At the r2SCAN0 level, Na3YO3 [Pm-3m] shows a theoretical bandgap of 4.1 eV. At the r2SCAN meta-GGA level, HfZrLi2 [P4mm] shows a density of states N(E) averaged over approximately EF ± 0.2 eV of 0.531 states/eV per atom and a mean Fermi speed of 3.171 10⁵ m/s. At the HSE06 hybrid DFT level, RbVN2 [Fd-3m] shows a theoretical bandgap of 1.3 eV. According to DFT-LDA, TiRuRh2 [P4/mmm] (on the lattice of TiRuNi2) has a density of states N(E) averaged over approximately EF ± 0.2 eV of 0.937 states/eV per atom and a mean Fermi speed of 4.469 10⁵ m/s. According to DFT (PBEsol), inverse perovskite Ti3InN (under biaxial strain of +2% in the (001) plane, other dimensions fixed) (remark: without LO-TO splitting) has a highest-frequency Γ mode without LO–TO splitting of 578 cm^-1. At the r2SCAN meta-GGA level, AlBP2 [P3m1] (+2% [11-20] uniaxial strain) shows a strain energy Es of 3.605 meV atom⁻¹ and a tension-positive uniaxial stress of 3.612 GPa. According to rVV10, GaSF [P3m1] has a theoretical bandgap of 2.7 eV. According to WC, Ba2CaS3 [Immm] has a volume of 29 Å3/atom. At the DFT-LDA level, Li2CoSnS4 [I-42m] (remark: doubtful: it includes the strain energy of another functional's geometry) shows a heat of formation of -0.7 eV atom⁻¹. According to DFT (PBEsol), PtNiAl2 [Cm] has a density of states N(E) averaged over approximately EF ± 0.2 eV of 0.225 states/eV per atom, a mean Fermi speed of 6.615 10⁵ m/s, a modulus of rigidity (Hill average) of 62.95 GPa, an isotropic Young's modulus in the Voigt–Reuss–Hill (VRH) scheme of 168.7 GPa, a ħω_p (directional average) of 4.713 eV and an orientation-averaged ρλ product of 17.04 10⁻¹⁶ Ω m². According to HSE06+D3(BJ), ZrMo2Se8 [C2/m] (remark: without LO-TO splitting) has a highest-frequency Γ mode without LO–TO splitting of 358 cm^-1. At the LDA (VWN) level, ZrSn2Te6 [P-31m] shows a theoretical bandgap of 0.0 eV.